Calculated properties

Zn$_{2}$Pt$_{2}$HfO$_{8}$ in Pnnm, no. 58 by HSE => theoretical least direct gap 3.03 eV
chalcopyrite MgSnAs$_{2}$ by HSE => energy of formation -0.38 eV/atom
La4Ir6O19 in I23 by r²SCAN => shear modulus 63 GPa, Young's modulus 164 GPa
LuBiTiO5 in Pnma, temperature: 300 by Boltzmann equation in PET-MAD, on a structure that the potential relaxed and DFT didn't => mean lattice thermal conductivity at 300 K by the Boltzmann equation in a learned potential 1.83 W/(m K), lattice thermal conductivity in its best direction at 300 K by the Boltzmann equation in a learned potential 2.85 W/(m K), lattice thermal conductivity in its worst direction at 300 K by the Boltzmann equation in a learned potential 1.31 W/(m K), ratio of the best direction's lattice thermal conductivity to the worst's at 300 K by the Boltzmann equation in a learned potential 2.17, mean lattice thermal conductivity with one isotope of each element at 300 K by the Boltzmann equation in a learned potential 1.83 W/(m K), mean width of the phonons, as a share of their frequency, at 300 K by the Boltzmann equation in a learned potential 6.59 %
Sr$_{3}$ScRhO$_{6}$ in R-3c, no. 167 by DD-RSH-CAM with spin-orbit coupling => theoretical band gap 5.83 eV
orthorhombic perovskite barium titanate by r2SCANh => energy of formation -3.43 eV/atom; vs measured: BaTiO3 (P4mm): formation enthalpy -394.8 kcal/mol
MnAl4P4Se in R3m by HSE => theoretical band gap 2.23 eV
TiNb5SnTe in Fmmm by r2SCAN+rVV10 => shear modulus 70 GPa, Young's modulus 184 GPa